Computed values

* SiCl3OCH(CH3)2 adsorbed on Si/Ti-terminated C54-TiSi2(131) (axes a < b < c): detailed balance with unit sticking on rev-vdW-DF2 (remark: this method missed its lab check on binding energies) log10 of the desorption rate constant in s⁻¹ (200 °C) 5.9, log10 of the desorption rate constant in s⁻¹ (300 °C) 7.9, log10 of the desorption rate constant in s⁻¹ (400 °C) 9.4